Calculated properties

With DD-PBE0 on HSE06 geometries, we obtain for gallium at the magnesium position in periclase (magnesia) (charge 0, spin 1/2, about Oh symmetry, nucleus: Mg with 6 O at 2.10 to 2.11 Å, 5.16 Å from the atom with the most spin, mean of 24 alike) (remark: this charge is never the stable one) a ²⁵Mg quadrupolar coupling constant CQ of 0.16 MHz and a spin-up minus spin-down electron count in the atom's Voronoi cell of 0.000 electrons. Calculations on magnesium at the hafnium position paired with zirconium at the hafnium position in monoclinic hafnia (charge -1, spin 1/2, about C1 symmetry, nucleus: Mg with 6 O at 2.02 to 2.24 Å, part of the defect, 2.17 Å from the atom with the most spin) with r²SCAN on HSE06 geometries (remark: this charge is never the stable one) yield a ²⁵Mg quadrupolar coupling constant CQ of 4.39 MHz and a spin-up minus spin-down electron count in the atom's Voronoi cell of -0.004 electrons. Calculations on hafnium at the aluminum position paired with magnesium at the aluminum position in wurtzite aluminum nitride in P6_3mc (charge -1, spin 1/2, about Cs symmetry, nucleus: Mg with 4 N at 2.01 to 2.07 Å, part of the defect, 3.11 Å from the atom with the most spin) with DD-PBE0 on HSE06 geometries yield a ²⁵Mg quadrupolar coupling constant CQ of 5.52 MHz and a spin-up minus spin-down electron count in the atom's Voronoi cell of 0.000 electrons. With r²SCAN on HSE06 geometries, we obtain for magnesium at the silicon position paired with phosphorus at the silicon position in beta-silicon nitride (charge 0, spin 1/2, about C1 symmetry, nucleus: Mg with 4 N at 1.92 to 2.00 Å, part of the defect, 2.0 Å from the atom with the most spin) (remark: the sign means little, as η is near 1) a ²⁵Mg quadrupolar coupling constant CQ of -7.63 MHz. Calculations on a carbon-on-silicon antisite defect paired with magnesium at the silicon position in 4H-silicon carbide (4H polytype, charge +1, spin 3/2, on the hexagonal site of Si and the quasi-cubic site of Si, about Cs symmetry, nucleus: Mg with 4 C at 2.13 to 2.24 Å, part of the defect, 3.02 Å from the atom with the most spin) with r²SCAN on HSE06 geometries (remark: the sign means little, as η is near 1) yield a ²⁵Mg quadrupolar coupling constant CQ of 7.00 MHz.